Computed values

| formula | space group | case | functional | remark | result |
|---|---|---|---|---|---|
| Ca₅Ge₃O₁₁ | P-1, #2 | - | r2SCANh | - | calculated E_g (direct) 5.01 eV; density ρ 3.82 g/cm3; decomposition energy ΔE_d (compound minus competing phases) 11 meV atom⁻¹ |
| Ag₂CuFeO₄ | P2/m, #10 | - | r2SCAN+U | - | r2SCAN+U BTE phonon MFP at 50% thermal conductivity accumulation at room temperature 51.6 nm; four-phonon scattering fraction for heat-carrying modes at room temperature from the Boltzmann transport equation with r2SCAN+U 17.0 % |
| Sc₃Se₄ | R3m, #160 | - | vdW-DF-cx | - | density ρ 4.74 g/cm3; decomposition energy ΔE_d (compound minus competing phases) 89 meV atom⁻¹; D(E_F) 0.30 per eV per atom |
| SrCuScS₃ | Cmcm, #63 | - | HSE06 hybrid DFT | - | 300 K lattice thermal conductivity (LTC) along a from the Peierls–Boltzmann equation using HSE06 3.86 W m⁻¹ K⁻¹; HSE06 phonon thermal conductivity in the b direction at room temperature from Boltzmann transport theory 1.80 W m⁻¹ K⁻¹; lattice thermal conductivity along the c axis at room temperature (BTE, HSE06) 1.89 W m⁻¹ K⁻¹; mean free path above which phonons carry half of the heat at room temperature (Boltzmann transport, HSE06) 12.4 nm; κ_L,avg (300 K, isotopically pure, BTE, HSE06) 2.53 W m⁻¹ K⁻¹; four-phonon scattering fraction for heat-carrying phonons at room temperature (BTE, HSE06) 12.4 % |
| SrCa(O₂)₂ | P4/mmm, #123 | temperature: 600, bands: hse06, doping: 19 | r2SCAN's bands fitted to HSE06's (with spin-orbit coupling) | - | band gap E_g used in the calculation (HSE06 including spin–orbit interaction, overlap counted as negative) 4.76 eV |
| Y2MoO6 | C2/c | - | DD-RSH-CAM with spin-orbit coupling | - | calculated difference between the lowest direct and fundamental band gaps (E_dir − E_g) in DD-RSH-CAM 0.02 eV |
| BaMgIn₃ | I-4m2, #119 | - | r2SCAN, for the best-conducting or the mean polarisation | above a zero of ε1 at 1.02 eV that is too damped to count | lowest plasmon energy (best-conducting or mean polarization) 10.56 eV |
| V₂RuC | P6₃/mmc, #194 | - | r2SCAN meta-GGA | - | density ρ 7.90 g/cm3; decomposition energy ΔE_d (compound minus competing phases) 47 meV atom⁻¹; cohesive energy 6.27 eV atom⁻¹; D(E_F) 0.73 per eV per atom |
| (100) orthorhombic SrZrO₃ surface | Pnma, #62 | - | r2SCAN+rVV10 | - | E_surf 1.5 J/m^2 |
| La(CN₂)Cl | P2₁/m, #11 | - | r2SCAN meta-GGA | - | bulk modulus B_0 82 GPa |
| LaAu2Al3 | P6/mmm | (11-21) surface | r2SCAN meta-GGA | - | E_surf 1.2 J/m^2 |
| BeGeN₂ | Pna2₁, #33 | carriers: electrons | HSE06 with spin-orbit coupling where it matters, over all directions | - | effective mass of electrons 0.38 m0 |